Calculated properties

1. (20-1) Ca2Eu(BO3)2 surface [C2/c]: r²SCAN work function 1.73 eV
2. Mn3N [Cmmm], (010) surface: r²SCAN (remark: on (010), O next to Mn, H to Mn and N) barrier to splitting gaseous H2O in r2SCAN 0.43 eV, barrier to splitting adsorbed H2O in r2SCAN 0.78 eV, transition-state energy for splitting H2O in r2SCAN 0.43 eV
3. (0001) Zr15MoO6N18 surface [R3]: r²SCAN surface energy 1.18 J/m²
4. (116) Pd19Tl5 surface [P4/mmm]: r²SCAN (remark: on (116), next to Pd) barrier to splitting adsorbed H2O in r2SCAN 1.11 eV, barrier to splitting gaseous H2O in r2SCAN 0.70 eV, energy of H2O's fragments side by side in r2SCAN -0.03 eV, transition-state energy for splitting H2O in r2SCAN 0.7 eV
5. KCuHgHfO4 [P2/m], substitutional Ni impurity at the Cu site: the study of a defect (r²SCAN, along one configuration coordinate) room-temperature width of the acceptor's emission band 0.40 eV, defect's Huang-Rhys factor 6.7
6. IrPd2BiSbTe [Pnma]: PBEsol net magnetic moment 0.00 μB per atom
7. MgGa2SiN4 [Pmn21], C on N's site: the study of a defect (r²SCAN+rVV10, against HSE06's band edges) defect's formation energy in mid-gap, under the growth that favours it 2.17 eV
8. alpha-alumina [R-3c]: DD-r²SCANH calculated band gap 10.17 eV [experiment: band gap 9.0 eV (sapphire)]
9. KLa2Y2In2N3 [R-3m]: r²SCAN calculated band gap 0.00 eV
10. Mg2RuH6 [Fm-3m]: r²SCAN net magnetic moment 0.00 μB per atom
11. CaCo3As8O16 [P-4n2]: r²SCAN+U largest atomic moment 2.60 μB, magnetisation 0.00 T, lead of parallel spins over the best other order -3 meV per magnetic atom
12. Sr3Ti2O7 [P4/mmm], (100) surface: r²SCAN surface energy 1.19 J/m²
13. KCoO2 [R-3m]: r²SCAN+U+rVV10 formation energy -1.38 eV per atom
14. Ba3Ca3Au2Si [P-62m]: r²SCAN mean energy of a set of vacancies 0.51 eV
15. hafnium selenite [Pa-3]: r²SCAN+rVV10 shear modulus 8 GPa, Young's modulus 24 GPa
16. Zr2InC MAX phase [P63/mmc], (20-21) surface: PBEsol surface energy 1.95 J/m²